Calculated properties

Task: estimate the r2SCAN meta-GGA result for tetragonal Sr$_2$Ca$_4$As$_3$F$_2$ (I4/mmm).
Answer: width of hyperbolic range 0.25 eV and mean interband ε2 from 800 to 2500 nm 3.2

Q: What does r²SCAN+U give for triclinic AgCrF$_6$ (P-1)?
A: The electron density of states mass is 7.4 m_e, the effective density of conduction states at 300 K is 5.1e+20 per cm³, the distance to the next conduction band of its spin is 0.25 eV, the distance to the conduction bottom of the other spin is 1.80 eV, the hole mass is 5.9 m_e and the hole density of states mass is 5.6 m_e.

Task: estimate the HSE06 hybrid DFT result for Ag3O2(SeO4) (Cmc21).
Answer: sizes of the largest moments within atomic spheres (Ag) 0.25 μB and sizes of the largest moments within atomic spheres (O) 0.23 μB

Task: estimate the r2SCAN meta-GGA result for BaSrF2 (R-3m).
Answer: resistivity times mean free path along worst axis 137 ×10⁻¹⁶ Ω m²

Task: estimate the r²SCAN+U result for monoclinic Ba$_2$Co(BO$_3$)$_2$ (C2/m).
Answer: shear modulus 31.7 GPa, Young's modulus 85.1 GPa, Poisson ratio 0.34, density 5.42 g/cm³, hydrostatic bulk modulus 76.6 GPa and universal anisotropy index 4.3

Task: estimate the r2SCAN meta-GGA result for tetragonal NiAuZn$_2$ (I4/mmm).
Answer: mean Bader basin volume (Ni) 12.3 Å³, mean Bader basin volume (Au) 19.1 Å³ and mean Bader basin volume (Zn) 11.4 Å³

Task: estimate the r2SCAN meta-GGA result for monoclinic CaMn$_3$N$_3$ (P2$_1$/m).
Answer: electrons per atom (filled shells, Mn 3d) 5.3, band centre from the Fermi level (filled shells, Mn 3d) -3.29 eV, electrons per atom (filled shells, N 2p) 4.4 and band centre from the Fermi level (filled shells, N 2p) -4.52 eV

Task: estimate the r2SCAN meta-GGA result for orthorhombic Ta$_2$NbRh$_3$ (Pmma).
Answer: volume 16 Å³/atom